Simulation summary

- gas-phase reaction [La(vinyl)3]2 → 2 La(vinyl)3: ωB97M-V//PBE0-D3(BJ) (remark: not checked against measurements) dissociation enthalpy at 298 K 192.7 kJ/mol, Gibbs energy of reaction at 298 K and 1 bar 130 kJ/mol, Gibbs energy of reaction at 500 K and 1 bar 88 kJ/mol, Gibbs energy of reaction at 700 K and 1 bar 47 kJ/mol
- gas-phase reaction VCl4 + H2O → VCl3(OH) + HCl: CCSD(T)//PBE0-D3(BJ) (remark: not checked against measurements; the barrier from the reactants' complex may be much higher) activation enthalpy at 298 K (one step, from separated reactants) 42.3 kJ/mol